Computed values

cubic spinel ZnAl2S4
functional: DFT-r2SCAN
energy of formation: -1.2 eV per atom

NaSnP (Pnma)
functional: r²SCAN+rVV10
net moment: 0.0 μB per atom

Zn23Be8SnTe32 (P-42m)
functional: HSEsol
energy of formation: -0.5 eV per atom

LaNi8P24 (Pm-3), He_{i}
functional: DFT-r2SCAN
binding energy of one added He atom: -0.13 eV
volume that one added He atom takes up: 0.9 Å³
change of the cell's net moment with one He atom added: 0.00 μB

(311) half-Heusler NbIrGe surface
functional: DFT-r2SCAN
remark: may be polar
surface energy: 2.7 J/m²

Ba18Y11IrMo6O54 (P-1)
functional: DFT-r2SCAN
volume: 15 Å³ per atom

Sc8C5F3 (P-4m2)
functional: DFT-PBEsol
energy of formation: -1.4 eV per atom

PdHf31O64 (Cmm2)
functional: DFT-HSE06
computed band gap with spin-orbit coupling: 3.53 eV

In2Ti8N7 (P-6m2)
functional: DFT (LDA)
density: 6.33 g/cm³
energy above competing phases: 72 meV/atom
states at Fermi level: 0.32 per eV per atom

NiIrGe2 (P21/c), (110) surface, no spin
functional: r²SCAN+rVV10
surface energy: 2.0 J/m²

Mg3CdV4F16 (Immm)
functional: r²SCAN+U
bulk modulus: 102 GPa

Nb2O5 (P2_12_12)
functional: DFT-r2SCAN
density: 5.07 g/cm³
energy above competing phases: 36 meV/atom
cohesive energy: 6.72 eV/atom
lab value: Nb2O5 (phase not stated): density 4.47 g/cm³ (given as specific gravity), cohesive energy 6.79 eV per atom

Cr3Si-type Ti3Pt, elements: metals
functional: DFT-r2SCAN
energy of the cheapest swap of two unlike atoms: 1.61 eV

ordered TaGa2.5Al0.5 (P2_1)
functional: DFT-r2SCAN
energy of formation: -0.2 eV per atom

Ni3Ga2Al (P6/mmm)
functional: DFT-r2SCAN
volume: 14 Å³ per atom

Fe2CoNi3 (P4/mmm)
functional: DFT-r2SCAN
energy of formation: -0.1 eV per atom